DFT results

crystal	symmetry	case	method	remark	result
Ga2CoIr	Fm-3m	Pd_Ir, 1/8 substitution	r2SCAN	doubtful	total spin magnetic moment of the cell 7.686 Bohr magnetons
SnAuCu	I4/mmm	(100) slab, thickness t = 8.2 Å	HSE06	doubtful: it includes the strain energy of another functional's geometry	specific surface energy 0.82 J m⁻²
AlCuLu	P-62m	(10-10) slab, thickness t = 12.1 Å	r2SCAN	doubtful	mean density of states in a window of roughly ±0.2 eV centred on EF 0.543 states/eV per atom
Al5NAs3Sb	Cm	Te_As (site 1 of 3), 1/18 substitution	r2SCAN	-	calculated energy gap between occupied and unoccupied states 0.000 eV
Os2WMo3Te8	P1	-	HSE06	-	mean atomic volume 25.6 Å³/atom
RuMnLuSi2	I-4m2	-	PBEsol	-	C13 114.5 GPa; C33 266.5 GPa; C44 87.76 GPa; maximum local spin moment 2.426 Bohr magnetons; Hill-averaged Poisson ratio 0.288; aggregate compressional wave velocity VP 5.645 km s⁻¹
CuRhCa3	Pmmn	(100) slab, thickness t = 12.6 Å	r2SCAN	-	specific surface energy 0.88 J m⁻²
In2Cu2SiS6	Cc	V_Cu^0 (site 1 of 2), 44 atoms per supercell	r2SCAN	-	mean radial shift ⟨Δr⟩ of the defect's first neighbours (negative if inward) 0.220 Å; maximum host-atom displacement 0.557 Å
Zn3CuNb2	P6_3/mmc	V_Nb^0, 36 atoms per supercell	r2SCAN	-	mean density of states in a window of roughly ±0.4 eV centred on EF 0.657 states/eV per atom
SnZnGe2O7	C2	V_O^0 (site 1 of 4), relative to the pure elements, supercell of 33 atoms	r2SCAN+D3(BJ)	-	defect formation enthalpy ΔHf 3.31 eV
Ti2LaKO6	Amm2	Se_O (site 3 of 3), 1/24 substitution	DD-PBE0	-	calculated width of the largest electronic gap close to EF 3.230 eV; calculated energy gap between occupied and unoccupied states 3.230 eV
HgTl2SnI4	C2/m	Mg substituting for Tl, 16.7% Mg	HSE06	-	calculated width of the largest electronic gap close to EF 2.056 eV; calculated energy gap between occupied and unoccupied states 0.000 eV
ReMoTiS6	Cm	two-dimensional (2D) nanosheet, 2 monolayers	r2SCAN+D3(BJ)	-	workfunction 5.61 eV
ordered Ba0.25Sr0.75S	P4/mmm	-	PBEsol	-	C13 18.30 GPa; C33 116.7 GPa; C44 23.33 GPa; Hill-averaged Poisson ratio 0.244; aggregate compressional wave velocity VP 4.872 km s⁻¹; aggregate shear-wave velocity VS 2.835 km s⁻¹
Y7Pd2Se2	Imm2	-	MACE-MPA-0 (machine-learned potential)	-	E_f -0.98 eV/atom
NiAs-type AlAs	-	bismuth atom occupying an aluminum lattice site, 6.25% Bi	HSEsol	-	mean density of states in a window of roughly ±0.4 eV centred on EF 0.162 states/eV per atom